Computed values

Calculations on KSnSb in R-3m (temperature: 300, bands: hse06, carriers: electrons, doping: 19) with r²SCAN's bands fitted to HSE06's (with spin-orbit coupling) yield a band gap of the bands used, in HSE06 with spin-orbit coupling of 0.65 eV.